Computed values

DFT (r2SCAN) run on monoclinic CaEuAl3O7 (P21) finished: E_f = -3.29 eV/atom
DFT (r2SCAN) run on TiV2Sn (P42/mmc) finished: small-sphere absorption in water over the 400–700 nm range = 13 μm²/μm³, small-sphere absorption in water over the 700–1350 nm range = 4.4 μm²/μm³
r²SCAN+rVV10 run on monoclinic Na3Y2PuTe6 (C2/m) finished: Pu spin moment magnitude (with SOC) = 4.78 Bohr magnetons
r²SCAN+rVV10 run on monoclinic Ca2ErPaSb4 (P2/m) (remark: 4f levels left out) finished: calculated electronic band gap = 0.37 eV
r²SCAN+rVV10 run on monoclinic C20H18FeO (P21) finished: Fe 3d orbital occupancy per atom = 6.7, normalized first moment of the occupied Fe 3d projected density of states about the VBM = -0.59 eV, H 1s orbital occupancy per atom = 0.7, normalized first moment of the occupied H 1s projected density of states about the VBM = -6.95 eV, C 2p orbital occupancy per atom = 2.8, normalized first moment of the occupied C 2p projected density of states about the VBM = -5.46 eV
DFT (r2SCAN) run on tetragonal EuZn2Ge2 (P4/nmm), 151Eu Mössbauer spectrum finished: Eu isomer shift relative to EuF3 = -11.0 mm/s, europium nuclear quadrupole coupling e²Qq = 4.69 mm/s, principal component of the electric field gradient at the europium site = 3.73 ×10²¹ V/m², Eu-site field-gradient asymmetry parameter = 0.00
r²SCAN+rVV10 run on LiAg2BrCl2 (Cmc21) finished: E_f = -1.00 eV/atom
DFT (r2SCAN) run on monoclinic NiPt2 (P21/c) finished: average partial charge on nickel by Bader partitioning = 0.49 e, average partial charge on platinum by Bader partitioning = -0.24 e